DFT results

vdW-DF run on NaLiPdZnO4 (P2/m, no. 10) (remark: doubtful: the cell and its end members may not have kept one structure) finished: mixing energy relative to Na2PdZnO4 and Li2PdZnO4 in the P2/m structure = 44.96 meV atom⁻¹